First-principles data

1. Hg6 S1 Se5 (#156): DFT (PBEsol) volume per atom 28.3 Å³/atom
2. Ti4Se5 (titanium selenide) (#87): DFT (PBEsol) volume per atom 18.0 Å³/atom
3. TiNbGe4 (titanium niobium germanide) (#22): r2SCAN+SOC volume per atom 16.0 Å³/atom
4. Sc2Ni2Si (scandium nickel silicide) (#71), -2.25% biaxial strain in the (001) plane: r2SCAN meta-GGA volume per atom 14.9 Å³/atom
5. LaYPd4Al2 intermetallic (#187): PET-OMat-S (machine-learned potential) volume per atom 20.1 Å³/atom
6. MoCu2 (Fd-3m): DFT (PBEsol) volume per atom 12.4 Å³/atom
7. AuSnSb (gold tin antimonide) (#216): DFT (PBEsol) volume per atom 25.4 Å³/atom
8. In4PAs2Sb (P-4m2): PET-OMAD-S (machine-learned potential) volume per atom 29.0 Å³/atom